Computed values

tetragonal P42/nmc ZrO2 with In and Nb substituting 12.5% and 12.5% of the cations, respectively, stress-free, one quasi-random Zr24In4Nb4O64 cell by DFT-LDA (remark: not checked against measurements) → direction-averaged optical permittivity 5.66
free pair of neutral helium and gallium atoms, lowest electronic state found, relative to the separate atoms by scalar-relativistic LDA (remark: not checked against measurements) → interatomic potential at 2.2 Å 0.059 eV, interatomic potential at 2.4 Å -0.006 eV, interatomic potential at 2.6 Å -0.031 eV, interatomic potential at 2.8 Å -0.035 eV
the gas-phase dissociation Ir(C2H4)(CO) → Ir(CO) + C2H4 by CCSD(T)//ωB97X-D3(BJ) (remark: not checked against measurements) → bond dissociation energy at 0 K 1.59 eV
decomposition of CH2CCHC* to CH2CCC* and H* on the Sc/Si-terminated (010) surface of ScSi indexed with c < a < b by rev-vdW-DF2 → C-H bond length in the transition state (breaking bond) 1.56 Å, transition-state imaginary-mode wavenumber with immobile slab atoms, sign dropped 828 cm-1, q_Bader(ads) at the TS -2.66 e, ZPE correction to E_a,fwd -0.16 eV
the gas-phase oxidative addition W(CO)5 + SiH2Cl2 → W(SiH2Cl)Cl(CO)5 by PW6B95-D3(BJ)//ωB97X-D3(BJ) (ωB97X-V for some structures) (remark: the same calculation in ωB97M-V missed its lab check on activation energies) → activation enthalpy at 298 K relative to the separated reactants on the singlet surface -7.2 kJ/mol
CH3CH(O)CH2NC adsorbed on Ni-terminated δ-Ni2Si(100) (axes b < a < c) by rev-vdW-DF2 → adsorbate net charge from Bader charge analysis -1.08 e, adsorbate-induced work function change, one adsorbate per 1.05 nm² -0.82 eV, harmonic ν_max of the adsorbate 3021 cm-1
amorphous carbon-doped silicon oxide (SiCOH) with a methyl/Si molar ratio of unity (represented by Si22C22O33H66), reaction Si-O + HBr → Si-Br + H-O of one molecule with one Si-O bond, at one 1.64 Å bond picked for a low transition state, with the attacked Si bonded to O at 1.61, O at 1.64, O at 1.64 and C at 1.84 Å, and the leaving O to 2 Si at an angle of 127° to the bond by PBE0-D3(BJ) on r2SCAN+rVV10 geometries (remark: the same calculation in r2SCAN+rVV10 missed its lab check on reaction energies; the glass is a bond-switching model) → ΔE_r with respect to the isolated gas molecule and the empty glass host (exothermic if < 0) 0.15 eV
corundum (Al2O3), C-for-O substitution, in the growth that favours it most, with chemical potentials relative to the elements of 0 eV for C and -5.24 eV for O by r2SCAN with HSE06 band edges (remark: an unsure finite-size correction; not checked against measurements) → formation energy at the VBM for charge state +4 -6.34 eV, formation energy at the VBM for charge state +3 -3.10 eV
dissociative electron capture by gaseous Ge(O)H2 to give GeH2 + O⁻ by B2GP-PLYP-D3(BJ)//ωB97X-D3(BJ) (remark: not checked against measurements) → reaction threshold energy from thermochemistry at 0 K 3.24 eV
low-density amorphous structure of InGaZnO4 at 5.24 grams per cubic centimetre, Ga atom (bonded to 4 O; 3.97 Å from the defect) at an O vacancy (charge 0; the missing O was bonded to 2 In and 2 Zn; nearest metals In at 1.7 Å, Zn at 1.9 Å, In at 2.1 Å, Zn at 2.1 Å and Ga at 3.4 Å) by LAK on r2SCAN geometries (remark: such values missed their lab check; a learned potential made the glass) → ⁷¹Ga quadrupolar coupling constant C_Q 15.9 MHz
NW2 in R-3m by rev-vdW-DF2 (remark: not checked against measurements) → ΔG_f(200 °C) from W(s) and N2(g, 1 bar), harmonic approximation -0.132 eV per atom, ΔG_f(300 °C) from W(s) and N2(g, 1 bar), harmonic approximation -0.103 eV per atom, ΔG_f(400 °C) from W(s) and N2(g, 1 bar), harmonic approximation -0.075 eV per atom
a-HfO2 slab with 6.7 surface OH per nm², reaction [C2H3O2]* + Hf(MeCp)2Me(OMe) → Me* + [C2H3O2]Hf(MeCp)2(OMe)* (Hf(MeCp)2Me(OMe) = methoxo(methyl)bis(methylcyclopentadienyl)hafnium) at a full inhibitor layer of acetic acid (bound by AcOH + OH* → C2H3O2* + H2O; 6.7 per nm²), 1.19 nm² cell by r2SCAN+rVV10 (remark: one patch of a glass that a learned potential made; other bonds change too) → atoms-in-molecules (AIM) charge of the reacting O atom at the transition state -1.30 e, atoms-in-molecules (AIM) charge of the reacting C atom at the transition state -0.53 e
dissociation of Al(N(CH3)2)3Cl* into Al(N(CH3)2)2Cl* and N(CH3)2* on Al/Co-terminated CoAl(110) by rev-vdW-DF2 (remark: this method missed its lab check; the program warned about an electronic state) → activation energy (E_a) relative to the adsorbed reactant state 0.40 eV
SiCl4 adsorbed on bare Ir(111), coverage 0.98 per nm², reacted: split into SiCl3 (on Ir) and Cl (on Ir), 1 Si-Cl bond opened by rev-vdW-DF2 (remark: the same calculation in r2SCAN+rVV10 missed its lab check; other products may be lower) → energy of reactive adsorption from the gas phase, negative for exothermic adsorption -1.79 eV
Ag at the Σ17(410)[001] STGB in fcc Cu, one solute atom per 0.79 nm² by r2SCAN meta-GGA (remark: this method missed its lab check) → segregation energy at the preferred site with respect to the substitutional position in bulk Cu (negative = exothermic) -0.87 eV
the aqueous cleavage of the Ge-H bond of Ge(SiH3)3-H (a cluster model of SiGe) by water, 3 further explicit waters, in pure water, direct path with no adduct by ωB97M-V/SMD//B3LYP-D4 (remark: this method missed its lab check; ωB97M-V's barriers for Ge and SiGe are far above those from measured etch rates) → gas-phase ΔE_el part of the activation Gibbs energy at 25 °C 255.2 kJ/mol, ΔΔG‡_solv (continuum model, 25 °C) -91.8 kJ/mol, zero-point correction to the Gibbs free energy barrier at 25 °C -8.6 kJ/mol, thermal enthalpy component of the free energy barrier at 25 °C 1.7 kJ/mol, −TΔS‡ at 25 °C 40.1 kJ/mol